DFT results

| compound | symmetry | method | α_V/3 at 300 K (r2SCAN) [10⁻⁶/K] | mean α_L (r²SCAN, 300–1000 K) [10⁻⁶/K] | average Grüneisen parameter at 300 K (r2SCAN) | thermal pressure coefficient αK_T at 300 K calculated with r²SCAN [MPa/K] |
|---|---|---|---|---|---|---|
| Hf4Sn2CN | P-3m1 | r²SCAN, quasi-harmonic to first order | 8.4 | 9.1 | 1.76 | 3.81 |